Formula	Symmetry	Case	Theory	Remark	⟨ε_⊥⟩ [%]
yttrium scandium indium nitride (YSc2In2N5)	R-3m, rhombohedral	-2% uniaxial strain along [1-100]	PBEsol	-	0.518
Al3 As1 P2	P3m1, trigonal	+1.5% uniaxial strain along [1-100]	PBE	-	-0.358
TaMo3S8	P-6m2	+4.5% uniaxial strain along [0001]	r2SCAN+D3(BJ)	-	-0.087
Ga1 In1 P1 Sb1	R3m, rhombohedral	+1.5% uniaxial strain along [0001]	PBEsol	-	-0.431
Cu2SSe	P3m1	-1.5% uniaxial strain along [11-20]	rev-vdW-DF2	-	0.535
barium lead tin oxide (Ba2PbSnO6)	P4/mmm, tetragonal	-1% uniaxial strain along [110]	r2SCAN	-	0.229
ordered W0.5Mo0.5Ru3	P-6m2, hexagonal	+2% uniaxial strain along [0001]	PBE	-	-0.464
h-boron nitride	-	+1% uniaxial strain along [11-20]	rev-vdW-DF2	-	-0.082
lithium manganese iron oxide (Li2MnFeO4)	I-4m2, tetragonal	+2% uniaxial strain along [110]	PBE	-	-0.426
sodium gadolinium bromide (Na3GdBr6)	R3, rhombohedral	+1.5% uniaxial strain along [0001]	PBE	-	-0.467
C6 Hf1 Nb2 Ta2 Ti1	P3m1, trigonal	-1.2% uniaxial strain along [0001]	PBEsol	-	0.306
intermetallic AuCuSn2	P-3m1, trigonal	-4.5% uniaxial strain along [1-100]	PBE	-	1.760
CoAgAl	I4mm	+0.8% uniaxial strain along [001]	PBE	-	-0.295
Hf1 S1 Se3 V1	P3m1, trigonal	-0.5% uniaxial strain along [1-100]	PBE+D3(BJ)	-	0.107
NbZrO4	P4/mmm	+3.6% uniaxial strain along [110]	PBEsol	-	-0.832
CaH12O6Br2	P321	-1% uniaxial strain along [0001]	PBEsol	-	0.193
ordered Ga0.5Al0.5P	R3m, rhombohedral	-3% uniaxial strain along [1-100]	PBE	-	0.729
InGaZnO4	R3m	-1.5% uniaxial strain along [1-100]	PBE	-	0.518
ordered InSb0.8As0.2	R3m, rhombohedral	+3% uniaxial strain along [0001]	PBEsol	-	-0.668
Sr2N	R-3m	+0.8% uniaxial strain along [0001]	PBEsol	-	-0.035
Ga4Te2SeS	P3m1	-2.4% uniaxial strain along [11-20]	PBE+D3(BJ)	-	0.587
α-MoSi2	I4/mmm	+0.8% uniaxial strain along [110]	PBE	-	-0.103
lanthanum iron scandium oxide (La2FeScO6)	R-3, rhombohedral	-3% uniaxial strain along [0001]	PBE	doubtful: the run may have ended in a false, metastable or unconverged electronic or spin state	0.882
S4 Se4 Ta1 W3	P3m1, trigonal	-0.5% uniaxial strain along [1-100]	PBE+D3(BJ)	-	0.087
8H-zinc monosulfide	P6_3mc, hexagonal	+1% uniaxial strain along [0001]	r2SCAN	-	-0.250
lithium platinum fluoride (LiPtF6)	R-3, rhombohedral	-1% uniaxial strain along [0001]	PBE	-	0.437
Hf1 S2 Se2 Zr1	P-3m1, trigonal	+1% uniaxial strain along [1-100]	PBE+D3(BJ)	-	-0.174
intermetallic SrMnBi2	I-4m2, tetragonal	+1.5% uniaxial strain along [110]	PBEsol	-	-0.424
Ta2N	P-31m	-1.2% uniaxial strain along [0001]	PBE	-	0.393
Br1 Cl1 Li6 O2	P4/mmm, tetragonal	+2.4% uniaxial strain along [001]	PBE	-	-0.615
indium gallium aluminum nitride (InGaAlN3)	P3m1, trigonal	+2.4% uniaxial strain along [11-20]	PBEsol	-	-0.635
hafnium zirconium tungsten carbide (HfZr3WC5)	R3m, rhombohedral	-1.5% uniaxial strain along [11-20]	PBEsol	-	0.338